Simulation summary

At the r2SCAN+rVV10 level, the etch step *AlCl + HCl(g) → *AlCl-Cl + H (on 1 O) (HCl splitting its H-Cl bond) on surface-chlorinated α-Al2O3(0001) with terminal Cl and bridging OH coverages of 5.1 and 5.1 nm⁻², respectively (A_cell = 1.37 nm²) (remark: not checked against measurements) shows a reactant adsorption energy (negative if bound) of -0.20 eV, an energy of reaction (infinitely separated reactants to product) of -0.06 eV and an energy of the same dissociation relative to the separated reactants, product in its lowest-energy structure found even if bonded otherwise than in the equation of -0.18 eV. At the DD-RSH-CAM level, a magnesium substitutional on bismuth in rhombohedral Bi2Te3 (No. 166) (remark: this method missed its lab check) shows a highest stable charge state of 0.00 e and a lowest stable defect charge state of -1 e. According to DFT-LDA, a bilayer of HfSSe (S-Hf-Se from the bottom) on SnS2 in AbC AbC stacking (sites lettered from the bottom, anions in capitals, strained to a common lattice) (remark: not checked against measurements) has an interlayer distance between facing atomic planes of 2.797 angstrom, a dipole potential step (upper vacuum relative to lower vacuum) of 44.2 mV, an ω_shear (rigid layers) of 18.7 cm^-1 and an interlayer breathing frequency ω_LB in the rigid-layer model of 34.1 cm^-1. According to r2SCAN meta-GGA, an O vacancy near the interface of SiO2 on relaxed Si0.5Ge0.5(001) (0.0 Å into the amorphous SiO2 from interface 1, at a site bonded to 2 Si) (remark: one site in one model; the same calculation in HSE06 missed its lab check) has an effective correlation energy U_eff at charge state -1 of -2.18 eV. At the r2SCAN ΔSCF level, an O atom (neighbours In at 2.08 Å (which has 4 O), In at 2.26 Å (4 O), In at 2.26 Å (6 O); 2.29 Å from the defect) at an O vacancy (charge 0; the missing O was bonded to 4 In; nearest metals In at 1.8 Å, In at 1.9 Å, In at 2.3 Å, In at 2.8 Å and Zn at 3.8 Å) in amorphous InGaZnO_x (In/Ga/Zn molar ratio 3/1/1) (remark: not checked against measurements; a learned potential made the glass; the structure isn't a minimum in HSE06; includes a lasting rearrangement of the glass) shows an O 1s core-level binding energy shift relative to the O average in the defect-free film of -0.62 eV. At the HISS level, interstitial H in non-crystalline In-Ti oxide of metal ratio In:Ti = 5:1 (average over sites) (remark: a learned potential made the glass; not checked against measurements; leaves out levels buried in the valence band, so may be too shallow; some of its traps are shallow in r2SCAN, and may ionise in a larger cell) shows an occupied defect-level position referred to E_CBM (Kohn-Sham), q = -1, as a hydroxyl beside two trapped electrons of -1.46 eV. According to r2SCAN meta-GGA, Ga2O3 (No. 167) (α-Al2O3 structure type, shear plane (0001), shear direction [1-100], other σ_ij = 0) has a lowest vibrational frequency of a small supercell strained 15.8% in shear (rigid translations removed, imaginary shown as negative) of 2.56 THz. According to r2SCAN+rVV10, wurtzite AlN with O on 6.25% of the anion sites and compensating vacancies on 2.08% of the cation sites ((0001) film at 0% biaxial strain, Al47N45O3 cell) has an average in-plane normal stress, (σ_1 + σ_2)/2, tension positive of -0.1 GPa. At the r2SCAN meta-GGA level, one impact of a neutral 5 eV F atom on clean Si(100)-p(2×2) with buckled dimers (perpendicular impact, aimed 1.79 Å laterally from a surface Si atom at the very top and 0.84 Å from a deeper Si atom 1.4 Å beneath the top, 0 K slab) (remark: not checked against measurements; one trajectory, not a mean; too near zero to tell its sign) shows a lasting ΔE: relaxed slab with F and whatever it lost, at rest, minus pristine slab and free F of -0.59 eV. At the LAK on r2SCAN geometries level, an O atom (bonded to 2 In, 1 Ga and 1 Zn; 3.84 Å from the defect) at an O vacancy (charge +2; the missing O was bonded to 2 In, 1 Ga and 1 Zn; nearest metals In at 2.3 Å, In at 2.3 Å, Ga at 2.3 Å, Zn at 2.4 Å and Ga at 3.6 Å) in amorphous InGaZnO_x (In/Ga/Zn molar ratio 3/2/1) (remark: such values missed their lab check; a learned potential made the glass; includes a lasting rearrangement of the glass) shows a ¹⁷O quadrupole coupling C_Q (eQV_zz/h) of -3.19 MHz. According to RPBE//rev-vdW-DF2, the reaction HCOOH* → HCOO* + H* on Rh(111) precovered with 1.3 hfac per nm² (1.57 nm² cell, hfac: hexafluoroacetylacetonate) (remark: any barrier to entering the layer is left out) has a saddle-point energy with respect to the gaseous reactant of 0.54 eV. According to RPBE on rescaled r2SCAN geometries, cleavage on the (100) plane of CuAu (P4/mmm) (L10 structure, cut between atomic planes 2.01 Å apart, with Cu and Au outermost on both sides) (remark: not checked against measurements) has a relaxed work of separation W_sep in the 1×1 surface cell (both surfaces combined) of 1.737 J m⁻², a rigid W_sep (both faces together, unrelaxed) of 1.768 J m⁻² and a rigid-block cohesive strength estimated at the separation of maximum traction in r2SCAN of 14.4 GPa. According to RPBE on r2SCAN geometries, Si impurity in IrO2 (No. 136) (chemical potentials bounded by the elemental phases or spontaneous vacancy formation, competing compounds not considered) (remark: not checked against measurements) has an activation energy for interstitial diffusion at equilibrium under Ir-rich conditions, referenced to the most stable site of 5.95 eV and an activation energy for interstitial diffusion at equilibrium under O-rich conditions, referenced to the most stable site of 7.77 eV. According to RPBE on rescaled r2SCAN geometries, the bound S–vacancy pair, with the vacancy on the Au site, in Al2Au (No. 225) (S coordination: 8 Al, incl. E_f(V_Au) vs. elemental Au, S source: S2 gas) (remark: not checked against measurements) has a dissolution energy neglecting zero-point vibrations of 1.24 eV and an impurity solution energy after r2SCAN zero-point correction of 1.24 eV. At the r2SCAN+rVV10 level, the band of the torsion of OH bonded to Si (one mode per cell) at the reacting site after the step O-H* + Hf(NMe2)4 → O-Hf(NMe2)3* + HNMe2 on OH-functionalized 4H-SiC(0001) with one group per top-layer Si atom (1.0 nm² per periodic cell) (remark: an idealized termination; the product may have lower forms) shows a ν̃_harm of 1030 cm^-1 and a vibrational wavenumber in the harmonic approximation with hydrogen exchanged for deuterium of 733 cm^-1. At the r2SCAN on HSE06 geometries level, the tantalum-magnesium pair (Ta_Hf–Mg_Hf) in ZrHfO4 (No. 7) (polar orthorhombic phase, Hf and Zr in alternate (001) planes, charge 0, spin 1/2, about C1 symmetry, nucleus: O with 2 Hf at 2.02 to 2.21 Å and 1 Zr at 2.17 Å, 2.62 Å from the atom with the most spin) shows an oxygen-17 quadrupole coupling constant (QCC) of 1.79 MHz and a net unpaired spin inside the atomic Voronoi polyhedron of 0.082 electrons. At the r2SCAN ΔSCF level, the metal atom (of those within 4 Å) whose 1s level changes most at an O vacancy (charge +2) in amorphous InGaZnO_x (In/Ga/Zn molar ratio 4/1/1) (remark: not checked against measurements; a learned potential made the glass; most sites include a lasting rearrangement of the glass) shows an In 3d binding energy shift scatter (1σ, 22 sites where the selected atom is In) of 0.35 eV. At the HSE06 hybrid DFT level, Ge on Mg's site in MgO (Fm-3m) (charge +1, spin 1/2, about Oh symmetry, nucleus: Mg with 6 O at 2.07 to 2.15 Å, 4.24 Å from the atom with the most spin, mean of 6 alike) (remark: this charge is never the stable one; the isotropic part lacks core polarization) shows an A_iso(²⁵Mg) of -4.33 MHz and a b(²⁵Mg) = (A∥ − a)/2 of -0.34 MHz. At the r2SCAN meta-GGA level, a BeSe(110) slab (No. 216) (slab thickness 18.3 Å, 1×1 surface unit cell, geometry optimized, interplanar distance at the cut 1.83 Å, mixed Be/Se termination on both faces, uppermost Se atom) shows an outward displacement from the ideal bulk position of 0.12 angstrom, a displacement parallel to the surface from the ideal bulk site of 0.06 angstrom, a Bader effective charge Q of -1.58 e and a d_min(Se-Be) of 2.155 angstrom. At the r2SCAN+rVV10 on rev-vdW-DF2 geometries level, an ordered monolayer of the thiol C10H5F17S (R-SH → RS* + ½ H2, R = 1H,1H,2H,2H-perfluorodecyl) on clean niobium (110) surface (3.26 molecules/nm², 1 per cell) (remark: this kind of calculation missed its lab check; such changes were mostly too negative) shows an overlayer-induced change in work function ΔW of 0.00 eV. At the HISS level, a Si dangling bond (backed by three Si, a centre of the Pb family) near the interface of SiO2 on pseudomorphic Si0.75Ge0.25(110) with the in-plane lattice constant of Si (0.7 Å into the Si0.75Ge0.25 from interface 2, total charge 0, reaction: Si-H + H2O → Si-OH + H2) (remark: one path at one site in one model; the bonds that change differ from those named; the reactants have a lower arrangement; the products have a lower arrangement; not checked against measurements) shows an energy difference between final and initial states, E_f − E_i of 0.27 eV. At the HSE06 on r2SCAN geometries level, an In atom (bonded to 5 O at 2.07 to 2.30 Å) in In-Zn-O in the amorphous phase (In:Zn at. ratio 5:1) (pristine, quenched model 7) (remark: such values missed their lab check, which had only other elements; a learned potential made the glass) shows a C_Q (e²qQ/h) of ¹¹⁵In of -287 MHz. At the DD-PBE0 level, interstitial H in non-crystalline In-W oxide of metal ratio In:W = 5:1 (remark: a learned potential made the glass; not checked against measurements) shows a site-to-site standard deviation of the minimum single-hop proton migration barrier to another O, q = +1 of 0.36 eV. According to r2SCAN+rVV10, the reaction O-Ge(OMe)3* + Te(SiMe3)2 → O-Ge(OMe)2(Te(SiMe3))* + SiMe3(OMe) (ligand swap with a co-reactant; following O-H* + Ge(OMe)4 → O-Ge(OMe)3* + MeOH; the grafted Ge is bonded to one O of the surface) on (101) face of α-cristobalite (SiO2) bearing 4.9 single silanols (≡Si–OH) per square nanometre (A_cell = 1.63 nm²) (remark: not checked against measurements) has a reactant adsorption energy (negative if bound) of -0.82 eV, a net energy change from isolated reactants to isolated products of -1.15 eV, a final-state energy with the by-product desorbed, referenced to the isolated reactants (best site found) of -1.23 eV, a net energy change for adsorption plus surface reaction, starting from separated reactants and excluding product desorption of -1.67 eV and an energy cost of releasing the product molecule from the surface into the gas phase of 0.52 eV.